{"compound": "hydroxylated (101) face of α-cristobalite SiO2 with 4.9 OH nm⁻² present as single silanols", "system": "band of the C-C stretch of CH3 bonded to C (mixed with the C-C stretch of CH2 bonded to C and Si; one mode per cell) at the reacting site after the step O-H* + Si(nPr)(OMe)3 → O-Si(nPr)(OMe)2* + MeOH, 1.6 nm² cell", "method": "rev-vdW-DF2", "remark": "the product may have lower forms", "mean internuclear distance r of the bonds taking part in the stretch [Å]": 1.527}
{"compound": "AlN(10-10) with 1 ML NH2 atop surface Al and 1 ML H atop surface N (one per site)", "system": "band of the Al-N stretch of NH2 bonded to Al (one mode per cell) at the reacting site after the step N-H* + SiMe3(NMe2) → N-SiMe3* + HNMe2, 0.9 nm² cell", "method": "r²SCAN+rVV10", "remark": "the product may have lower forms", "mean internuclear distance r of the bonds taking part in the stretch [Å]": 1.827, "bond-projected interatomic force constant in Cartesian coordinates [eV/Å²]": 15.5}
{"compound": "β-Si3N4(0001) with 6.0 NH2 and 6.0 NH per nm²", "system": "band of the antisymmetric Si-C stretch of CH3 bonded to Si (mixed with the rock of CH3 bonded to Si; the lower in wavenumber of 2 such; one mode per cell) at the reacting site after the step N-H* + SiMe2(NMe2)2 → N-SiMe2(NMe2)* + HNMe2, 1.5 nm² cell", "method": "PBEsol", "remark": "the product may have lower forms", "mean internuclear distance r of the bonds taking part in the stretch [Å]": 1.877}
{"compound": "otherwise H-terminated Si(110)", "system": "band of the symmetric Ge-H stretch of GeH3 bonded to Ge (one mode per cell) at the reacting site after the step GeH4(g) → GeH3* + H* (at two bonded surface atoms (bare Ge and bare Ge)), 1.3 nm² cell", "method": "r²SCAN+rVV10", "remark": "the product may have lower forms", "mean internuclear distance r of the bonds taking part in the stretch [Å]": 1.532, "bond-projected interatomic force constant in Cartesian coordinates [eV/Å²]": 15.5}
{"compound": "hydroxylated (-111) surface of monoclinic HfO2 with 2.3 terminal OH/nm² and 2.3 bridging OH/nm²", "system": "band of the Hf-O stretch of O bonded to three Hf and Si (mixed with the skeletal bend at Si bonded to two Cl, two O and Si; one mode per cell) at the reacting site after the step O-H* + Si2Cl6 → O-Si(SiCl3)Cl2* + HCl (SiCl3 = trichlorosilyl), 1.3 nm² cell", "method": "r²SCAN+rVV10", "remark": "the product may have lower forms", "mean internuclear distance r of the bonds taking part in the stretch [Å]": 2.344, "bond-projected interatomic force constant in Cartesian coordinates [eV/Å²]": 0.0}
{"compound": "clean Ru(0001) surface", "system": "band of the Si-C stretch of CH3 bonded to Si (one mode per cell) at the reacting site before the step SiMe3* → SiMe2* + Me* (earlier: SiMe3(NMe2) dissociates at its bond to NMe2), 1.0 nm² cell", "method": "PBEsol", "mean internuclear distance r of the bonds taking part in the stretch [Å]": 1.896}
{"compound": "amorphous InGaZnO4 slab bearing 6.9 OH per square nanometer of surface", "system": "band of the O-H stretch of weakly hydrogen-bonded OH bonded to Ga and W (one mode per cell) at the reacting site before the step O-WF5* + H2O → O-WF4(OH)* + HF (earlier: WF6 binds at O-H and loses F as HF), 1.2 nm² cell", "method": "r²SCAN+rVV10", "remark": "one small patch, and a learned potential made the glass", "mean internuclear distance r of the bonds taking part in the stretch [Å]": 0.971, "bond-projected interatomic force constant in Cartesian coordinates [eV/Å²]": 45.3, "H-bond length d(H···O) [Å]": 2.26}
{"compound": "hydroxylated α-Al2O3(0001) with a bridging OH density of 15.3 nm⁻²", "system": "band of the O-H stretch of hydrogen-bonded OH bonded to two Al (the higher in wavenumber of 2 such; one mode per cell) at the reacting site after the step O-SiMe3* + ZnEt2 → O-ZnEt* + SiMe3Et (earlier: SiMe3(NMe2) binds at O-H and loses NMe2 as HNMe2), 1.4 nm² cell", "method": "r²SCAN+rVV10", "remark": "the product may have lower forms", "mean internuclear distance r of the bonds taking part in the stretch [Å]": 0.963, "bond-projected interatomic force constant in Cartesian coordinates [eV/Å²]": 47.2, "H-bond length d(H···O) [Å]": 2.00}